Simulation summary

* the gas-phase ion-pair formation e⁻ + CHBr3 → CHBr2⁺ + Br⁻ + e⁻: PBE0-D3(BJ)//ωB97X-D3(BJ) (remark: not checked against measurements) 0 K thermochemical threshold energy 7.34 eV
* gas-phase DI channel e⁻ + PtOBr2 → 2e⁻ + PtOBr⁺ + Br: ωB97M-V//ωB97X-D3(BJ) (remark: not checked against measurements; a ground state's spin is unsure) 0 K thermochemical threshold energy 11.83 eV
* gas-phase ion-pair formation e⁻ + BCl3(thf) → BCl2(thf)⁺ + Cl⁻ + e⁻, thf: tetrahydrofuran: B2GP-PLYP-D3(BJ)//ωB97X-D3(BJ) (remark: not checked against measurements) 0 K thermochemical threshold energy 6.22 eV
* gas-phase dissociative electron attachment e⁻ + InMe(tBu) → In(tBu) + CH3⁻: r2SCAN-D4//ωB97X-D3(BJ) (remark: not checked against measurements) 0 K thermochemical threshold energy 1.31 eV
* the gas-phase dissociative ionization e⁻ + GaMe2(NEtMe) → GaMe2⁺ + NEtMe + 2 e⁻: r2SCAN-D4//ωB97X-D3(BJ) (remark: not checked against measurements) 0 K thermochemical threshold energy 9.15 eV
* electron-impact ion-pair formation from gas-phase CClBr2I giving CClBr2⁺ and I⁻: CCSD(T)//ωB97X-D3(BJ) (remark: not checked against measurements) 0 K thermochemical threshold energy 6.60 eV
* gas-phase ion-pair formation e⁻ + TiCp(NH2)3 → Ti(NH2)3⁺ + Cp⁻ + e⁻: ωB97M-V//ωB97X-D3(BJ) (remark: not checked against measurements) 0 K thermochemical threshold energy 7.86 eV
* gas-phase dissociative ionization e⁻ + Ni(CO)(CNMe) → Ni(CO) + CNMe⁺ + 2 e⁻, CNMe: methyl isocyanide: B2GP-PLYP-D3(BJ)//ωB97X-D3(BJ) (remark: not checked against measurements) 0 K thermochemical threshold energy 13.54 eV
* the gas-phase dissociative electron attachment e⁻ + Mo(CO)(PF3) → Mo(CO)⁻ + PF3: r2SCAN-D4//ωB97X-D3(BJ) (remark: not checked against measurements; a ground state's spin is unsure) 0 K thermochemical threshold energy 0.88 eV
* gas-phase dissociative ionization e⁻ + HfPhCl3 → HfPhCl2⁺ (rearranged) + Cl + 2 e⁻: B2GP-PLYP-D3(BJ)//ωB97X-D3(BJ) (remark: not checked against measurements) 0 K thermochemical threshold energy 12.02 eV
* F⁻ formation from gaseous CF3CF=CHF by electron-induced ion-pair dissociation, leaving CHFCFCF2⁺, parent molecule: (Z)-1,2,3,3,3-pentafluoropropene: CCSD(T)//ωB97X-D3(BJ) (remark: not checked against measurements) 0 K thermochemical threshold energy 9.74 eV
* reaction HCOCl(g) + e⁻ → ClCO⁻(g, weakly bound fragment complex) + H(g): ωB97M-V//ωB97X-D3(BJ) (remark: not checked against measurements) 0 K thermochemical threshold energy 0.42 eV